Q: What does RPBE-D3//r²SCAN+rVV10 give for Ge(NMe2)4 adsorbed on hydroxylated α-Al2O3(0001), with 15.3 bridging OH per nm² (coverage 0.73 per nm², intact) (remark: not checked against measurements)?
A: The energy of adsorption, negative when adsorption is favorable is -1.05 eV.

Q: What does ωB97M-V//PBE0-D3(BJ) give for the gas-phase reaction MoCpMe(CO)3 + SiH4 → MoCpH(CO)3 + SiH3Me (remark: not checked against measurements)?
A: The reaction enthalpy at 298 K is -78.2 kJ/mol, the reaction free energy at 298 K and 1 bar is -87 kJ/mol, the reaction free energy at 500 K and 1 bar is -93 kJ/mol and the reaction free energy at 700 K and 1 bar is -99 kJ/mol.

Q: What does DLPNO-CCSD(T)/CBS//B3LYP-D4 plus ωB97M-V/SMD solvation give for the Ge–O bond-breaking reaction between the F⁻ ion and Ge(OH)3-OH under aqueous conditions (associative attack at 1 molar etchant, with 3 more water molecules included explicitly) (remark: this method missed its lab check)?
A: The Gibbs free energy barrier at 25 °C (largest rise from the reactants or any preceding minimum) is 83.8 kJ/mol and the log10(k_Eyring/s⁻¹) per bond at 25 °C with 1 mol/L etchant is -1.9.

Q: What does r²SCAN give for antipolar orthorhombic (Pbca) Hf0.5Zr0.5O2 with Y on 6.25% of the cation sites, Ge on 3.12% of the cation sites and compensating vacancies on 1.56% of the O sites (stress-free, one quasi-random Zr15Hf14Y2GeO63 cell) (remark: not checked against measurements)?
A: The ΔE relative to the polar Pca2_1 phase is -5.6 meV per formula unit.

Q: What does transition-state theory on optB88-vdW//r²SCAN+rVV10 give for the reaction HfCl4 → HfCl3* + Cl* at a full inhibitor layer of acetic acid (bound by AcOH → C2H3O2* + H*; 3.2 per nm²) on bare TiSi2(001) in the C54 phase (supercell area 1.57 nm², p_gas = 10 Pa) (remark: not checked against measurements; from a constrained structure, not a true saddle; the product can fall back, so it assumes a further step that takes 1 s; the slab has a lower form; with estimated vibrations)?
A: The log10 of the net rate per site in s⁻¹ at 150 °C, ignoring competing reactions is -2.6, the log10 of the net rate per site in s⁻¹ at 250 °C, ignoring competing reactions is -2.1 and the log10 of the net rate per site in s⁻¹ at 350 °C, ignoring competing reactions is -2.5.

Task: estimate the transition-state theory on rev-vdW-DF2//r²SCAN+rVV10 result for HfCl4 adsorbed on a full inhibitor layer of (dimethylamino)trimethylsilane (bound by SiMe3(NMe2) + H* → SiC3H9* + C2H7N; 2.8 per nm²), less one molecule per cell, on native copper oxide modeled as Cu2O(100) with 5.6 bridging OH nm⁻² (A = 1.43 nm² per cell) (remark: not checked against measurements; with estimated vibrations).
Answer: Arrhenius activation energy for molecular desorption (250 °C) 1.33 eV, log10 of the rate constant for non-dissociative desorption in s⁻¹ at 150 °C 2.1, log10 of the rate constant for non-dissociative desorption in s⁻¹ at 250 °C 5.2 and log10 of the rate constant for non-dissociative desorption in s⁻¹ at 350 °C 7.2

Q: What does HSE06 ΔSCF on r²SCAN+rVV10 geometries give for a surface O atom (bonded to H and Al; accepting an H bond from O, donating an H bond to Cl; level with the adsorbate-free surface's top heavy atom) beside intact adsorbed HfCl4 on AlN(0001), with OH on three in four of the top Al atoms and H2O on the rest (coverage 1.00 per nm²) (remark: its lab check passed, but had no case like this; the slab has an unscreened polarization field; the surface is metastable, as it has a lower form; the slab's own field lowers the top's lines by roughly 0.55 eV against the substrate's; at best metastable, as a reacted form is lower; a bond of the surface opens)?
A: The O 1s core ionization energy (relative to the vacuum level of the surface with no adsorbate, calibrated using one experimental peak) is 536.12 eV.

Q: What does transition-state theory on rev-vdW-DF2//r²SCAN+rVV10 give for the reaction Ge2H6(g) → GeH3* + GeH3* (dissociative adsorption; the two halves go to the two atoms of one dimer) at whichever two nearby dimer atoms give the lowest path (bare Ge and bare Ge) on clean Ge(001)-(2×1) under +1.5% biaxial strain (A = 2.64 nm² per surface cell) (remark: r2SCAN+rVV10 missed its lab check on barriers; a lower path may exist)?
A: The log₁₀ of the rate of crossing the barrier from the gas, per free site, in s⁻¹, at p = 1 Torr and T = 300 °C is -0.2, the log₁₀ of the rate of crossing the barrier from the gas, per free site, in s⁻¹, at p = 1 Torr and T = 400 °C is 0.1, the log₁₀ of the rate of crossing the barrier from the gas, per free site, in s⁻¹, at p = 1 Torr and T = 500 °C is 0.4, the log10(k/s⁻¹) from the adsorbed state at 300 °C is 6.7, the log10(k/s⁻¹) from the adsorbed state at 400 °C is 7.6 and the log10(k/s⁻¹) from the adsorbed state at 500 °C is 8.3.

Q: What does ωB97M-V//r²SCAN+rVV10 give for GaCl3 on the bare surface of amorphous InGaZnO4 (not dissociated, surface concentration 0.86E14 cm-2) (remark: not checked against measurements; partly dissociated, with a bond stretched by over 18%; one small patch, and a learned potential made the glass; counts from the monomer, though the vapour can be largely dimers)?
A: The energy of adsorption, negative when adsorption is favorable is -3.22 eV.

Q: What does one-shot HSE06 on r²SCAN+rVV10 orbitals and geometries give for a free-standing (011) film of 8 cation layers cut from polar orthorhombic (Pca21) Hf0.5Zr0.5O2 (polar axis c, Hf and Zr in alternate planes, in-plane lattice relaxed, with areas as cut, with 1 × (OH⁻ added on the positive face and H⁺ added on the negative face) per 37 Å² cell) (remark: not checked against measurements; sensitive to the arrangement of H; the k-mesh can miss a band edge)?
A: The ionization potential of the positively poled surface is 7.88 eV, the ionisation energy at the polarisation's negative face is 6.88 eV, the Eea (positively polarised face) is 2.43 eV, the Eea (negatively polarised face) is 1.43 eV and the computed energy gap (counting any surface states) is 5.45 eV.

Task: estimate the RPBE result for gamma-Ni3Mo (a < b setting) (remark: not checked against measurements).
Answer: SF, summed over both spins 28.8 Å⁻², mean Fermi velocity vF 2.90 ×10⁵ m/s and density of states at the Fermi level 0.889 states/(eV atom)

Q: What does r²SCAN give for the vacancy-mediated jump of one Fe solute atom into an adjacent vacant Ta site in Ta in Im-3m, cubic (jump vector (0.5, 0.5, 0.5) in fractional coordinates, jump length 2.86 Å) (remark: not checked against measurements)?
A: The saddle-point energy relative to the initial state is 0.82 eV.

Task: estimate the rev-vdW-DF2 result for SiH3CH2CHCH2 adsorbate on CoSi2(111), Si-terminated.
Answer: ΔZPE of adsorption 0.02 eV, net charge of the adsorbed species by Bader analysis -0.53 e, adsorption-induced work function change at a coverage of one adsorbate per 1.12 nm² -0.58 eV and upper end of the adsorbate's harmonic vibrational spectrum 3009 cm-1

Q: What does DLPNO-CCSD(T)/CBS//B3LYP-D4 plus ωB97M-V/SMD solvation with no outer waters and a literature proton hydration energy give for the aqueous equilibrium [Ge(C2H3O2)(OH)4]⁻ + H2O ⇌ [Ge(C2H3O2)(OH)5]²⁻ + H⁺ (ligand, in any protonation state: acetate) (remark: the same calculation in ωB97M-V/SMD missed its lab check; the method's mean absolute error on like measurements is 4.4 log units)?
A: The acidity constant pK_a at 25 °C is 22.2.

Task: estimate the r²SCAN+rVV10 result for the 180° domain wall on (21-30) in wurtzite GaN (an IDB* with a kink every 2½ cells, whose step moves those kinks, at -4% biaxial strain across the polar axis) (remark: not checked against measurements).
Answer: domain wall energy 488.9 mJ/m², Ea for one-step motion of the whole domain wall, per unit area 297.4 mJ/m², electric field at which the barrier to whole-wall motion vanishes at 0 K 33 MV/cm and polarization difference across the domain wall 304.4 μC cm⁻²

Task: estimate the rev-vdW-DF2 result for *CHOH → *COH + *H on the Al/Rh-terminated RhAl(110) facet (remark: this method missed its lab check).
Answer: activation energy (Ea) relative to the adsorbed reactant state 0.66 eV

Q: What does r²SCAN give for Zr on Hf's site next to interstitial H in monoclinic HfO2 in P21/c (charge -1) (remark: such values missed their lab check, which had only other elements; the frozen core may make Hf's shifts 10 to 20% too large)?
A: The initial-state Hf 4f BE shift vs. pristine bulk (one atom, 2.5 Å from defect center) is -0.36 eV, the initial-state Hf 4f BE shift vs. pristine bulk (one atom, 2.8 Å from defect center) is -0.19 eV, the initial-state Hf 4f BE shift vs. pristine bulk (one atom, 3.3 Å from defect center) is -0.19 eV, the initial-state Hf 4f BE shift vs. pristine bulk (one atom, 3.6 Å from defect center) is -0.43 eV and the initial-state Hf 4f BE shift vs. pristine bulk (one atom, 4.9 Å from defect center) is -0.31 eV.

Q: What does B3LYP-D4/C-PCM with no outer waters give for [Ga(NH3)6]3+ (solvent: water) (octahedral, spin multiplicity 1)?
A: The largest harmonic wavenumber is 3547 cm-1.

Q: What does harmonic transition-state theory on r²SCAN+rVV10//rev-vdW-DF2 give for the reaction Ni(Me-amd)* → Ni* + Me-amd* on Al/Ni-terminated NiAl(110) (Me-amd: N,N'-dimethylacetamidinate) (remark: the same calculation in rev-vdW-DF2 missed its lab check on barriers; the saddle has no imaginary mode on a rigid slab)?
A: The decadic logarithm of the forward rate coefficient in s⁻¹ at 200 °C is 7.1, the decadic logarithm of the forward rate coefficient in s⁻¹ at 300 °C is 8.0, the decadic logarithm of the forward rate coefficient in s⁻¹ at 400 °C is 8.6 and the log10 of the reverse rate constant in s⁻¹ at 300 °C, per site at unit coverages is 10.5.

Task: estimate the HSE06 (partly with r²SCAN force constants) + T-matrix and Boltzmann transport result for a P-for-O substitution (P_O) in α-Ga2O3 in R-3c, rhombohedral (defects of charge -1 at 1 × 10²⁰ cm⁻³, no scattering by free electrons or holes) (remark: the same calculation in r2SCAN missed its lab check on dopants that give free carriers; the defect's scattering is probably a little low).
Answer: in-plane (⊥ c) lattice thermal conductivity at 300 K 11.0 W/m·K and lattice thermal conductivity along the c axis at 300 K 12.2 W/m·K

Task: estimate the ωB97X-D3(BJ) result for gaseous CFCl2Br⁻ (doublet, anion of: bromodichlorofluoromethane).
Answer: Cl–C–F angle 109 degrees

Q: What does binary-encounter-Bethe (BEB) theory on Hartree-Fock orbitals with an ωB97M-V threshold give for gaseous Ir(Me-amd)(CO)2 (name: dicarbonyl(N,N'-dimethylacetamidinato)iridium) (remark: not checked against measurements; Hartree-Fock's electronic state may differ from DFT's)?
A: The total ionisation cross section σ_ion for 8 eV electrons is 0.0827 Å², the total ionisation cross section σ_ion for 10 eV electrons is 0.586 Å², the total ionisation cross section σ_ion for 12 eV electrons is 1.54 Å², the total ionisation cross section σ_ion for 15 eV electrons is 3.49 Å², the total ionisation cross section σ_ion for 20 eV electrons is 7.87 Å² and the total ionisation cross section σ_ion for 30 eV electrons is 15.5 Å².

Q: What does rev-vdW-DF2 give for Al(C2H5)3Br adsorbate on Al3Ta(110), Al-terminated?
A: The closest Br(ads)–Al(surf) contact is 2.54 Å, the closest C(ads)–Al(surf) contact is 2.55 Å, the Al–Br bond length in the adsorbate is 2.57 Å, the d_max(Al-C) within the adsorbate is 2.03 Å and the maximum C-C bond length within the adsorbate is 1.54 Å.

Q: What does transition-state theory on optB88-vdW//r²SCAN+rVV10 give for trimethoxy(propyl)silane adsorbed on amorphous TiO2 surface with an OH density of 4.1 nm⁻² (supercell area 1.46 nm², p_gas = 10 Pa) (remark: not checked against measurements; one patch of a glass that a learned potential made)?
A: The log10(θ) at adsorption-desorption equilibrium for the intact molecule, 250 °C, reactions ignored is -2.9.